Calculated properties

Crystal  Symmetry  Case  Theory  Remark  Result  measured
GaNaS2  #164  on the lattice of NaAlS2  RS-DDH  -  calculated band gap E_g 2.67 eV  -
GaCd2LiSe4  #82  -  PET-OMat-S (machine-learned potential)  -  bulk modulus B 40 GPa  -
Sn3Si6C  #44  -  OFR2  -  density of states within about 0.2 eV of the Fermi energy 0.125 states/eV per atom  -
h-MgO  P63/mmc  -  hybrid DFT (HSE06)  -  calculated minimum direct band gap 5.073 eV  MgO (Fm-3m): band gap 7.7 eV (direct, optical)
ZrSnCl6  #148  -  TASK  doubtful  directionally averaged hole effective mass (harmonic mean) 1.306 m_0  -
RhZnScO4  #74  -  MACE-MPA-0 (machine-learned potential)  -  formation enthalpy -2.07 eV/atom  -
Al2Pt2La  #123  on the lattice of LaPt2Zn2  MS2  -  density of states within about 0.2 eV of the Fermi energy 0.596 states/eV per atom  -
CuLu2La  #99  -  hybrid DFT (HSE06)  -  V/N 27.8 Å^3/atom  -